How well do first-principles methods describe Sr5Al2Sb6 (Pnma)?

Density: calculated: r²SCAN+rVV10 4.81 g/cm³ | lab: 4.83 g/cm³ (orthorhombic, X-ray density)